Computed values

Q: What does PBEsol give for the band of the antisymmetric deformation of SiH3 bonded to O (2 modes per cell) at the reacting site after the step O-H* + SiH3(NiPr2) → O-SiH3* + HNiPr2 on amorphous SiO2 with 4.1 OH per nm² (1.5 nm² cell) (remark: such values missed their lab check in r2SCAN+rVV10; one small patch, and a learned potential made the glass; the product may have lower forms)?
A: The mean harmonic wavenumber weighted by IR intensity is 899 cm-1.

Task: estimate the PBEsol at r2SCAN's lattice result for a H–P defect pair (H_i–P_Si) in β-Si3N4 (charge -2, C1 symmetry, local vibrational mode: the 2nd highest of 2, a bend or wag of H across its bond to N).
Answer: vibrational frequency in the harmonic approximation 1180 cm-1

Task: estimate the r2SCAN+rVV10 result for the band of the Si-Si stretch of Si bonded to three C and Si (mixed with the motion of the slab's own bonds; one mode per cell) at the reacting site after the step Si-H* + SiMe3Cl → Si-SiMe3* + HCl on H-terminated Si(100)-(2×1) (one H per dimer atom) (1.2 nm² per periodic cell) (remark: the product may have lower forms; less sure, as it couples to atoms that were held).
Answer: vibrational frequency in the harmonic approximation 441 cm-1 and harmonic vibrational frequency upon H-to-D isotopic substitution 429 cm-1

Q: What does r2SCAN give for a N–N defect pair (N_i–N_i) in monoclinic HfO2 (charge +2, at a 3-fold site of O, C1 symmetry, local vibrational mode: the 4th highest of 4) (remark: its lab check passed, but had no case like this)?
A: The vibrational frequency in the harmonic approximation is 956 cm-1 and the vibrational frequency in the harmonic approximation with both defect N atoms labeled as ¹⁵N rather than ¹⁴N is 941 cm-1.

Q: What does r2SCAN give for F on O's site next to interstitial H in alpha-Al2O3 (space group R-3c) (charge 0, C1 symmetry, local vibrational mode: the 3rd highest of 3)?
A: The vibrational frequency in the harmonic approximation is 1037 cm-1, the harmonic vibrational frequency (80-site supercell, single k-point) is 1040 cm-1 and the harmonic frequency with ¹⁸O substituted for ¹⁶O at a nearby O site is 1033 cm-1.